Cu2ZnSiSSe3 (space group P1, no. 1), neutral Cu-on-Se antisite defect (site 2 of 2), 40 atoms/cell; HSE06; calculated HOMO-LUMO gap: 0.000 eV
AlB6N4P3 (space group R3m, no. 160), Si dopant on a P site (site 2 of 3), doped with 11.1% silicon; r2SCAN; calculated HOMO-LUMO gap: 0.000 eV
Al5P2AsSb2 (space group Cm, no. 8), neutral P-on-Al antisite defect (next to 1 P and 3 Sb), 30 atoms/cell; PBEsol; calculated HOMO-LUMO gap: 0.000 eV
Ga3Al3P4As2 (space group P3m1), neutral P vacancy (site 1 of 4), 48-atom cell; HSE06; calculated HOMO-LUMO gap: 0.000 eV